DFT results

r²SCAN with HSE06 band edges run on orthorhombic lead zirconium oxide (PbZrO3) (Pbam, No. 55), N at an interstitial site (remark: a lower state may be missing; the host's gap is unsure) finished: (0/3+) defect level above the top of the valence band = 1.24 eV, (0/3+) defect level below the bottom of the conduction band = 2.61 eV, (-/0) defect level above the top of the valence band = 1.71 eV, (-/0) defect level below the bottom of the conduction band = 2.15 eV
HSE06 on r²SCAN+rVV10 geometries run on a free-standing (101) film of 8 cation layers cut from polar orthorhombic (Pca21) HfO2, polar axis c, with 2 × (OH⁻ added on the positive face and H⁺ added on the negative face) per 36 Å² cell (remark: not checked against measurements; includes the effect of the field from its faces' net charge; the bare film is only metastable) finished: reaction energy relative to the bare film per pair of charges added to the surfaces, with uptake of H2O (negative if favorable) = -1.868 eV
HSE06-D3(BJ)//r²SCAN+rVV10 run on H-passivated InN(000-1), reaction GaH(g) → GaH* (adsorption of a growth species), three out of four top-layer atoms carry H, 1.30 nm² simulation cell (remark: not checked against measurements) finished: E_ad (< 0 for a bound adsorbate) = -1.72 eV
r²SCAN+rVV10 on r²SCAN geometries run on isolated Y atom dissolved in a-SiO2 (OH:Si = 1:6), charge state +3, E_F at midgap, averaged over the lowest-energy site of each cell (remark: not checked against measurements; the glass is a bond-switching model) finished: solution energy referenced to bulk Y = -0.89 eV, solution energy (atomic Y reference) = -5.22 eV
LAK on r²SCAN geometries run on a-InGaZnO (In:Ga:Zn = 2:1:2), Zn atom (with a share of the trapped electrons; neighbours O at 2.05, 2.07 and 2.13 Å; nearest metal Ga at 2.46 Å; 1.16 Å from the defect) at an O vacancy (charge 0; the missing O was bonded to 1 Ga and 3 Zn; nearest metals Zn at 1.2 Å, Ga at 1.9 Å, Zn at 2.3 Å, Zn at 2.6 Å and Zn at 3.6 Å) (remark: such values missed their lab check; a learned potential made the glass) finished: ⁶⁷Zn quadrupole coupling C_Q (eQV_zz/h) = 31.9 MHz, electric-field-gradient (EFG) asymmetry η = 0.34
optB88-vdW//rev-vdW-DF2 run on SiI3N(C(CH3)(NCH(CH3)2))(CH(CH3)2)* → iPr-amd* + SiI3* on the Co/Si-terminated CoSi2(110) surface, iPr-amd: N,N'-diisopropylacetamidinate (remark: the same calculation in rev-vdW-DF2 missed its lab check) finished: E_TS − E(gas-phase reactant) = 0.20 eV
r²SCAN ΔSCF on r²SCAN+rVV10 geometries run on Si(100)-(2×1), with one NH2 and one H on each dimer, and every NH2 on the same side of the row, Cl atom (bonded to Si; Cl-Si 2.13 Å) of intact adsorbed SiCl4, coverage 0.85 per nm² (remark: not checked against measurements) finished: Cl 2p3/2 core-level shift (CLS) from the line of Cl bound to Si in gas-phase SiCl4 = -3.56 eV, initial-state term of ΔE_B(Cl 2p3/2) relative to Cl attached to Si in SiCl4 gas = -2.14 eV, final-state contribution to the Cl 2p3/2 core-level shift relative to Cl bonded to Si in gas-phase SiCl4 = -1.42 eV
ωB97M-V//ωB97X-D3(BJ) run on gaseous TiF4(CO), name: carbonyltetrafluorotitanium finished: ΔE for relaxation of the anion from the neutral geometry to a weakly bound fragment complex = -1.00 eV
rev-vdW-DF2//r²SCAN+rVV10 run on SiO2 (amorphous, OH coverage 4.1 nm⁻²), reaction O-H* + O-La(C5H5)2* → (O)2La(C5H5)* + CpH (later ligand exchange; following O-H* + LaCp3 → O-La(C5H5)2* + CpH; the grafted La is bonded to one O and two OH of the surface), 1.45 nm² surface cell (remark: not checked against measurements; one patch of a glass that a learned potential made) finished: reaction energy to the separated products = 0.73 eV, reaction energy to the adsorbed products, before desorption = -0.05 eV, volatile by-product desorption energy = 0.78 eV
r²SCAN+rVV10//rev-vdW-DF2 run on the reaction Ru(CH2CHCHCH2)(PhEt)* → Ru(PhEt)* + CH2CHCHCH2* on Ru(0001) precovered with 7.5 O per nm², 1.59 nm² cell, PhEt: ethylbenzene (remark: the same calculation in rev-vdW-DF2 missed its lab check on clean surfaces' barriers; the barrier may be far too high, as the path may not begin at the reactant's lowest pose; DFT didn't follow the whole path; the saddle is mainly another motion than the bond's breaking) finished: E_TS − E(gas-phase reactant) = -0.38 eV, transition-state energy relative to that on the clean surface, both referenced to the gas phase = 3.07 eV
LDA run on parallel bilayer of WSi2N4 in AbBcBbA AbBcBbA stacking, +4% equibiaxial strain, bottom-up stacking notation, uppercase anions (remark: not checked against measurements) finished: E_rel vs. AbBcBbA BcCaCcB stacking = 58.53 meV per unit cell, interlayer distance between facing atomic planes = 3.719 angstrom
r²SCAN run on C_Si at the NiSi2(111) (Si-terminated)/TaN(0001) (WC-type, Ta-terminated) coincidence interface, solute coverage 1 atom per 0.88 nm², 7:12 coincidence cell, 10.9° rotation, TaN strained -1% and -1% (remark: this method missed its lab check; an idealized interface, with no sites tried inside the TaN; the host has moments that may be an artifact; the conductor would break within itself first) finished: Rice-Wang embrittlement energy per solute atom, signed negative for embrittlers and positive for cohesion enhancers, solute ending up on the NiSi2 fracture surface = 1.92 eV, ΔW_sep (solute on the NiSi2 fracture surface) = 0.35 J/m2